Task: estimate the r2SCAN meta-GGA result for In₆LaCa(110) surface (space group Fm3̄m).
Answer: WF 3.73 eV

Task: estimate the r2SCAN+rVV10 result for Ir₃Ge₂Te(100) surface (space group P2₁/m).
Answer: WF 4.22 eV

Q: What does r2SCAN meta-GGA give for GaTa₃C(011) surface (space group Cmcm)?
A: The WF is 4.15 eV.

Task: estimate the r2SCAN meta-GGA result for the (100) surface of Rh2As (space group Fm-3m).
Answer: WF 4.80 eV

Task: estimate the r2SCAN+rVV10 result for Mg₈GeSb(012) surface (space group Pmmm).
Answer: WF 3.31 eV

Q: What does r2SCAN meta-GGA give for Tc₄VSi₃(110) surface (space group I4/mcm)?
A: The WF is 4.86 eV.

Task: estimate the r2SCAN meta-GGA result for the (10-14) surface of V4C3 (space group R-3m).
Answer: WF 3.55 eV

Task: estimate the DFT (PBEsol) result for AuLi₂(100) surface (space group Fm3̄m).
Answer: WF 3.18 eV

Task: estimate the r2SCAN meta-GGA result for the (110) surface of YTcRu (space group Cmcm).
Answer: WF 3.02 eV

Q: What does r2SCAN meta-GGA give for PbBaS₃(112) surface (space group Pnma)?
A: The WF is 4.65 eV.

Q: What does r2SCAN+rVV10 give for Bi₂SnSb₂(011̄2) surface (space group R3̄m)?
A: The WF is 4.21 eV.

Q: What does r2SCAN+rVV10 give for indium monotelluride(311) surface (space group Fm3̄m)?
A: The WF is 4.48 eV.

Q: What does r2SCAN meta-GGA give for Sc₃S₄(100) surface (space group I4/mmm)?
A: The WF is 3.71 eV.

Q: What does r2SCAN meta-GGA give for Cr₃SiB₄(013) surface (space group Pmmm)?
A: The WF is 4.80 eV.

Task: estimate the r2SCAN meta-GGA result for NiFe₃(022̄1) surface (space group R3̄m).
Answer: WF 4.85 eV

Task: estimate the r2SCAN+rVV10 result for Ta₃C(010) surface (space group Immm).
Answer: WF 4.66 eV

Task: estimate the r2SCAN meta-GGA result for NiRe₃(303̄1) surface (space group P6₃/mmc) (nonmagnetic calculation).
Answer: WF 5.03 eV

Q: What does r2SCAN meta-GGA give for the (2-1-13) surface of Zr6Ti2Re (space group R-3)?
A: The WF is 3.91 eV.

Q: What does r2SCAN meta-GGA give for Mo₂W₆V₃(311) surface (space group C2/m)?
A: The WF is 4.78 eV.

Q: What does r2SCAN meta-GGA give for Pd₂MgCa(110) surface (space group Fm3̄m)?
A: The WF is 3.18 eV.

Task: estimate the r2SCAN meta-GGA result for D022 Ni₃Ta(110) surface (space group I4/mmm) (nonmagnetic calculation).
Answer: WF 4.56 eV

Task: estimate the r2SCAN meta-GGA result for BeNiMn₂(112) surface (space group P4/nmm).
Answer: WF 4.56 eV

Q: What does r2SCAN meta-GGA give for WSc₂C₂N(101̄4) surface (space group P6₃/mmc)?
A: The WF is 3.62 eV.

Task: estimate the r2SCAN meta-GGA result for the (100) surface of Ca6RuBi2 (space group P21/c).
Answer: WF 2.52 eV

Task: estimate the r2SCAN meta-GGA result for Hf₂MgN₃(001) surface (space group Immm).
Answer: WF 1.86 eV

Task: estimate the r2SCAN+rVV10 result for PtTe₈(013) surface (space group Fmmm).
Answer: WF 4.65 eV

Q: What does r2SCAN meta-GGA give for YSiI(0001) surface (space group P3̄m1)?
A: The WF is 4.20 eV.

Q: What does r2SCAN meta-GGA give for Al₄Au₄Ba₃(101) surface (space group Immm)?
A: The WF is 3.26 eV.

Q: What does DFT (PBEsol) give for Nb₂Ta₁₃(310) surface (space group P4₂/mnm)?
A: The WF is 4.14 eV.

Task: estimate the r2SCAN meta-GGA result for CuSi₂(100) surface (space group Fm3̄m).
Answer: WF 4.47 eV

Task: estimate the r2SCAN+rVV10 result for Hf₃Te₄(213̄1) surface (space group P6₃/m).
Answer: WF 3.80 eV

Q: What does r2SCAN meta-GGA give for the (0001) surface of KNb3C2S2 (space group P63/mmc)?
A: The WF is 2.55 eV.